{"compound": "a free-standing (0001) film of 6 cation layers cut from wurtzite (P63mc) ZnO", "system": "2×2 cell, with 4 × (Cl⁻ added on the positive face and H⁺ added on the negative face) per 36 Å² cell", "method": "one-shot HSE06 on r2SCAN+rVV10 orbitals and geometries", "remark": "not checked against measurements; includes the effect of the field from its faces' net charge", "excess energy per surface area (mean of both faces, relative to the crystal and free HCl at 0 K) [J/m²]": 0.540, "energy relative to the bulk wurtzite (P63mc) phase and free HCl at 0 K [meV per cation]": 101.5}
{"compound": "unsupported (011) nanosheet comprising 12 cationic layers of orthorhombic Pca21-Hf0.5Zr0.5O2", "system": "polar axis c, Hf and Zr in alternate planes, bare", "method": "r2SCAN on r2SCAN+rVV10 geometries", "remark": "not checked against measurements; includes the effect of the field from its faces' net charge; it may have no barrier to the lower form; only metastable", "excess energy per surface area (mean of both faces, relative to the crystal) [J/m²]": 2.006, "energy relative to the bulk monoclinic (P21/c) phase [meV per cation]": 445.8}